[ensemble Monte Carlo (on r2SCAN's valleys corrected by HSE06)] SiS2 in P21/c: fall of the electrons' velocity between the field of its maximum and twice that field = 12 %, maximum drift velocity of electrons = 1.00 10⁷ cm/s, field at which electrons reach 90% of their maximum velocity = 110 kV/cm, electron mobility along the field by Monte Carlo = 170 cm²/(V s), mean energy of electrons at 20 kV/cm = 0.044 eV, mean velocity of electrons over their first 50 nm at 20 kV/cm = 0.26 10⁷ cm/s
[r²SCAN] YFe3RhAs12 in #148: electronic permittivity by r2SCAN = 25.35
[r2SCAN+rVV10] InMo3Re3Se8 in #146: shear modulus = 39 GPa, Young's modulus = 95 GPa
[HSE] NbSbO5 in #5, temperature: 300: lattice thermal conductivity in its best direction at 300 K by the Boltzmann equation in HSE06 = 14.51 W/(m K), mean lattice thermal conductivity with one isotope of each element at 300 K by the Boltzmann equation in HSE06 = 11.60 W/(m K), share of the heat-carrying phonons' scattering that is by four-phonon collisions at 300 K by the Boltzmann equation in HSE06 = 3.0 %, free path beyond which half of the heat is carried at 300 K by the Boltzmann equation in HSE06 = 69.1 nm, lattice thermal conductivity along a at 300 K by the Boltzmann equation in HSE06 = 9.02 W/(m K), lattice thermal conductivity along b at 300 K by the Boltzmann equation in HSE06 = 11.68 W/(m K)
[r²SCAN] Ni3PdZn4 in #139: magnetic moment = 0.00 μB per atom
[r2SCAN+rVV10] BiSbTe2Se in #160: magnetic moment = 0.00 μB per atom
[r2SCAN+U] TiVO4 in P-421m: density = 4.45 g/cm³, energy above competing phases = 20 meV/atom
[PBE0] BaCaSiO3(CN2) in #9: formation energy = -2.11 eV per atom
[Boltzmann equation in PET-OMat, on a structure that the potential relaxed and DFT didn't] HoIr3O6 in #12, temperature: 300: mean lattice thermal conductivity at 300 K by the Boltzmann equation in a learned potential = 24.42 W/(m K), lattice thermal conductivity in its best direction at 300 K by the Boltzmann equation in a learned potential = 38.00 W/(m K), lattice thermal conductivity in its worst direction at 300 K by the Boltzmann equation in a learned potential = 6.00 W/(m K), ratio of the best direction's lattice thermal conductivity to the worst's at 300 K by the Boltzmann equation in a learned potential = 6.34, mean lattice thermal conductivity with one isotope of each element at 300 K by the Boltzmann equation in a learned potential = 24.72 W/(m K), mean width of the phonons, as a share of their frequency, at 300 K by the Boltzmann equation in a learned potential = 0.68 %
[r2SCAN, from the Fermi surface] Au4Zn3Al in #166: mean plasma frequency = 8.97 eV
[a switching path (energies and Berry phases in r2SCAN+U)] LiNbO3-type zinc metatitanate in #161: ideal switching field = 7.6 MV/cm
[r²SCAN] ZnAl3ZrN5 in P21: formation energy = -1.37 eV per atom
[r²SCAN] Be6SiO8 in #111: mean linear thermal expansion at 300 K in the full quasi-harmonic approximation by r2SCAN = 4.7 10⁻⁶/K, share of the positive part of the expansion at 300 K that modes with a negative Grüneisen parameter cancel, by r2SCAN = 0.00 %, ratio of the lattice thermal conductivity to the linear expansion at 300 K in r2SCAN = 22.26 MW/m
[r2SCAN+U+rVV10] beta-vanadium(V) oxide: calculated band gap = 1.89 eV; vs measured: V2O5 (Pmmn): band gap 2.1 eV
[phonons at Γ and the response to a field (r2SCAN+rVV10)] Sr3SnI2 in #70: static permittivity, as AMSET was given it = 14.0, polar phonon's effective energy = 15 meV
[r²SCAN] VWN2 in #57 (remark: the magnetic order is undecided): largest atomic moment = 1.91 μB, magnetisation = 0.00 T